First-principles data

crystal; case; method; remark; initial-state O 1s core-level shift (CLS) from the mean O binding energy in the defect-free film [eV]; initial-state O 1s core-level shift (CLS) from the same atom's binding energy in the pristine structure [eV]
InGaZnO₄ in the amorphous phase; "O atom (bonded to 2 In and 1 Ga; 3.03 Å from the defect) at interstitial H (charge -1; as H on metal; nearest metals In at 1.7 Å, Ga at 2.4 Å, In at 2.6 Å, In at 3.1 Å and In at 3.2 Å)"; DFT-r2SCAN; "not checked against measurements; a learned potential made the glass; usually not the lowest form at this charge; without the cell's charged background, about 0.2 eV higher per unit of positive charge; with the core hole its sign may differ"; -0.21; -0.08